Task: estimate the RPBE ΔSCF on r2SCAN+rVV10 geometries result for a C atom (bonded to H, 2 C and Ru; one of 6 alike) of intact adsorbed RuCp2 on pristine Ru(0001) (surface coverage 0.99 nm⁻²) (remark: not checked against measurements; partly dissociated, with a bond stretched by over 18%; at best metastable, as a reacted form is lower).
Answer: C 1s core-level shift relative to C bonded to H, 2 C and Ru in gas-phase RuCp2 (adsorbate-free surface's work function added) -0.52 eV

Q: What does a mean-field microkinetic model on rev-vdW-DF2 (worse than guessing on published processes) give for Mo deposition on an Mo(110) substrate by thermal ALD with sequential exposures to MoF5 and then H2 (doses: 10 Pa for 2 s then 100 Pa for 10 s, with 5 s purges) (remark: this model missed its lab check; by-products leave only because the model's crowding weakens their binding)?
A: The ALD window start temperature (temperature scan 50 to 400 °C) is 250 °C and the upper bound of the ALD temperature window, 50–400 °C scan is 400 °C.

Task: estimate the HSE06 result for the O-C pair (O_N–C_Si) in β-Si3N4 in P6_3/m (q = 0, S = 1/2, 3-fold coordinated N site with a mean Si–N distance of 1.73 Å, approximate Cs symmetry).
Answer: spin population summed over all C atoms 0.64 electrons, spin population summed over all N atoms 0.24 electrons, spin population summed over all O atoms 0.00 electrons and spin population summed over all Si atoms 0.11 electrons

Task: estimate the HSE06-D3(BJ)//r2SCAN+rVV10 result for the reaction O-H* + WF6 → O-WF5* + HF at a full inhibitor layer of bis(dimethylamino)dimethylsilane (bound by SiMe2(NMe2)2 + H* → SiC4H12N* + C2H7N; 1.8 per nm²), less one molecule per cell, on a-Al2O3 with an OH site density of 7.2 sites/nm² (supercell area of 1.11 nm²) (remark: not checked against measurements; one patch of a glass that a learned potential made; the slab has a lower form).
Answer: apparent barrier (transition state vs. separated reactants) -0.30 eV, barrier height measured from the adsorbed state 0.75 eV and transition-state energy difference between the inhibited and uninhibited surfaces (inhibited − uninhibited, each at its best site) 0.40 eV